DFT results

BaMgB2O5 (C2, no. 5), +1% isotropic strain within the (100) plane
functional: PBEsol+D3(BJ)
calculated minimum direct energy gap: 4.604 eV